Computed values

Formula  Case  Theory  Remark  Result
TiN(100)-supported Mo_6 cluster (bare support)  minimum-energy configuration found, non-reacted with the surface  RPBE  the same calculation in r2SCAN+rVV10 missed its lab check  per-atom dissociation energy of the supported cluster into isolated adatoms 2.16 eV; reaction energy for cluster(N) → cluster(N−1) + isolated adatom, all adsorbed 2.58 eV; formation energy per atom with respect to bulk metal 1.80 eV; E_bind per atom, free-atom reference (positive = stable) 3.85 eV; energy to split into supported clusters of 4 and 2 atoms 2.36 eV; energy to split into supported clusters of 3 and 3 atoms 3.72 eV
W6 adsorbed on NH2-terminated α-cristobalite SiO2(101) with 4.9 groups per nm²  minimum-energy configuration found, non-reacted with the surface  HSE06+D3(BJ)//r2SCAN+rVV10  the same calculation in r2SCAN+rVV10 missed its lab check; may include a change of the surface itself; rests on an intact structure that is metastable against reacting with the surface; the program warned about an electronic state; the surface is metastable, as it has a lower form  per-atom dissociation energy of the supported cluster into isolated adatoms 3.58 eV; E_bind per atom, free-atom reference (positive = stable) 4.60 eV; energy to split into supported clusters of 4 and 2 atoms 5.95 eV
a 2-atom Rh cluster on a free monolayer of MoS2, with one top S in 16 missing  lowest form found, unreacted with the surface  DFT-PBEsol  the same calculation in r2SCAN+rVV10 missed its lab check; each separated part has a vacancy of its own  per-atom dissociation energy of the supported cluster into isolated adatoms -0.38 eV; reaction energy for cluster(N) → cluster(N−1) + isolated adatom, all adsorbed -0.77 eV
2-atom Ru cluster on β-Si3N4(0001) with 6.0 Si-H and 6.0 NH per nm²  best structure found, including reacted configurations  DFT-PBEsol  the same calculation in r2SCAN+rVV10 missed its lab check; it reacts with the surface, and a lower structure may well be missing  per-atom dissociation energy of the supported cluster into isolated adatoms 1.47 eV; formation energy per atom with respect to bulk metal 3.09 eV; E_bind per atom, free-atom reference (positive = stable) 4.67 eV
adsorbed tin cluster of 3 atoms on clean α-Al2O3(0001)  minimum-energy configuration found, non-reacted with the surface  rev-vdW-DF2  the same calculation in r2SCAN+rVV10 missed its lab check  per-atom dissociation energy of the supported cluster into isolated adatoms 0.87 eV; reaction energy for cluster(N) → cluster(N−1) + isolated adatom, all adsorbed 1.64 eV
Al_2 on H-terminated Si(100)-(2×1), one H per dimer atom  best structure found, including reacted configurations  DFT-PBEsol  the same calculation in r2SCAN+rVV10 missed its lab check; it reacts with the surface, and a lower structure may well be missing  per-atom dissociation energy of the supported cluster into isolated adatoms 0.46 eV; formation energy per atom with respect to bulk metal 1.58 eV; E_bind per atom, free-atom reference (positive = stable) 2.23 eV
2-atom Ru cluster on Ru(0001), with a full layer of H in fcc hollows  best structure found, including reacted configurations  RPBE  the same calculation in r2SCAN+rVV10 missed its lab check; it reacts with the surface, and a lower structure may well be missing  per-atom dissociation energy of the supported cluster into isolated adatoms 0.90 eV; formation energy per atom with respect to bulk metal 1.73 eV; E_bind per atom, free-atom reference (positive = stable) 4.25 eV
a 6-atom Ni cluster on monolayer WS2  lowest form found, unreacted with the surface  DFT-PBEsol  the same calculation in r2SCAN+rVV10 missed its lab check  per-atom dissociation energy of the supported cluster into isolated adatoms 0.16 eV; reaction energy for cluster(N) → cluster(N−1) + isolated adatom, all adsorbed 0.17 eV; formation energy per atom with respect to bulk metal 1.49 eV; E_bind per atom, free-atom reference (positive = stable) 3.97 eV; energy to split into supported clusters of 4 and 2 atoms 0.34 eV; energy to split into supported clusters of 3 and 3 atoms 0.27 eV
GaN(10-10)-supported Co_4 cluster (bare support)  minimum-energy configuration found, non-reacted with the surface  rev-vdW-DF2  the same calculation in r2SCAN+rVV10 missed its lab check; the flat form isn't level  per-atom dissociation energy of the supported cluster into isolated adatoms 1.08 eV; reaction energy for cluster(N) → cluster(N−1) + isolated adatom, all adsorbed 1.15 eV; formation energy per atom with respect to bulk metal 1.54 eV; E_bind per atom, free-atom reference (positive = stable) 3.63 eV; energy to split into supported clusters of 2 and 2 atoms 0.55 eV
a 6-atom Mo cluster on graphene  lowest form found, unreacted with the surface  r2SCAN+rVV10  this method missed its lab check; the program warned about an electronic state  per-atom dissociation energy of the supported cluster into isolated adatoms 2.68 eV; reaction energy for cluster(N) → cluster(N−1) + isolated adatom, all adsorbed 3.74 eV; formation energy per atom with respect to bulk metal 3.02 eV; E_bind per atom, free-atom reference (positive = stable) 2.97 eV; energy to split into supported clusters of 4 and 2 atoms 4.72 eV; energy to split into supported clusters of 3 and 3 atoms 5.66 eV
palladium cluster containing 2 atoms, supported on copper(111)  minimum-energy configuration found, non-reacted with the surface  RPBE  the same calculation in r2SCAN+rVV10 missed its lab check  per-atom dissociation energy of the supported cluster into isolated adatoms 0.13 eV; reaction energy for cluster(N) → cluster(N−1) + isolated adatom, all adsorbed 0.26 eV; E_bind per atom, free-atom reference (positive = stable) 2.65 eV
Pt_4 on clean monoclinic HfO2(-111)  minimum-energy configuration found, non-reacted with the surface  HSE06+D3(BJ)//r2SCAN+rVV10  the same calculation in r2SCAN+rVV10 missed its lab check; rests on an intact structure that is metastable against reacting with the surface  per-atom dissociation energy of the supported cluster into isolated adatoms 1.23 eV
Re4 cluster adsorbed on monolayer WSe2  minimum-energy configuration found, non-reacted with the surface  DFT-PBEsol  the same calculation in r2SCAN+rVV10 missed its lab check; rests on an intact structure that is metastable against reacting with the surface  per-atom dissociation energy of the supported cluster into isolated adatoms 3.17 eV; reaction energy for cluster(N) → cluster(N−1) + isolated adatom, all adsorbed 4.69 eV; energy to split into supported clusters of 2 and 2 atoms 4.96 eV
silver cluster containing 6 atoms, supported on tantalum(110)  minimum-energy configuration found, non-reacted with the surface  RPBE  the same calculation in r2SCAN+rVV10 missed its lab check  per-atom dissociation energy of the supported cluster into isolated adatoms -0.08 eV; reaction energy for cluster(N) → cluster(N−1) + isolated adatom, all adsorbed -0.27 eV; formation energy per atom with respect to bulk metal -0.50 eV; E_bind per atom, free-atom reference (positive = stable) 2.52 eV; energy to split into supported clusters of 4 and 2 atoms -0.25 eV; energy to split into supported clusters of 3 and 3 atoms -0.25 eV
adsorbed cobalt cluster of 4 atoms on clean distorted cubic TaN(100)  minimum-energy configuration found, non-reacted with the surface  RPBE  the same calculation in r2SCAN+rVV10 missed its lab check; a soft, vacancy-free slab, unlike the real crystal; the flat form isn't level  per-atom dissociation energy of the supported cluster into isolated adatoms 0.60 eV; reaction energy for cluster(N) → cluster(N−1) + isolated adatom, all adsorbed 0.96 eV; formation energy per atom with respect to bulk metal 1.25 eV; E_bind per atom, free-atom reference (positive = stable) 3.11 eV; energy to split into supported clusters of 2 and 2 atoms 1.12 eV
a 3-atom Au cluster on Ag(111)  lowest form found, unreacted with the surface  r2SCAN+rVV10  this method missed its lab check  per-atom dissociation energy of the supported cluster into isolated adatoms 0.17 eV; reaction energy for cluster(N) → cluster(N−1) + isolated adatom, all adsorbed 0.38 eV; formation energy per atom with respect to bulk metal 0.54 eV; E_bind per atom, free-atom reference (positive = stable) 3.27 eV
niobium cluster containing 3 atoms, supported on tungsten(110)  minimum-energy configuration found, non-reacted with the surface  RPBE  the same calculation in r2SCAN+rVV10 missed its lab check  per-atom dissociation energy of the supported cluster into isolated adatoms 0.31 eV; reaction energy for cluster(N) → cluster(N−1) + isolated adatom, all adsorbed 0.55 eV; formation energy per atom with respect to bulk metal 0.09 eV; E_bind per atom, free-atom reference (positive = stable) 6.30 eV
platinum cluster containing 5 atoms, supported on iridium(111)  minimum-energy configuration found, non-reacted with the surface  DFT-PBEsol  the same calculation in r2SCAN+rVV10 missed its lab check; a larger cell may hold a lower, longer shape  per-atom dissociation energy of the supported cluster into isolated adatoms 0.50 eV; reaction energy for cluster(N) → cluster(N−1) + isolated adatom, all adsorbed 0.93 eV; formation energy per atom with respect to bulk metal 0.51 eV; energy to split into supported clusters of 3 and 2 atoms 1.07 eV
AlN(10-10)-supported W_6 cluster (bare support)  minimum-energy configuration found, non-reacted with the surface  HSE06+D3(BJ)//r2SCAN+rVV10  the same calculation in r2SCAN+rVV10 missed its lab check; a larger cell may hold a lower, longer shape; the program warned about an electronic state; the flat form isn't level  per-atom dissociation energy of the supported cluster into isolated adatoms 2.38 eV; E_bind per atom, free-atom reference (positive = stable) 5.77 eV; energy to split into supported clusters of 4 and 2 atoms 3.87 eV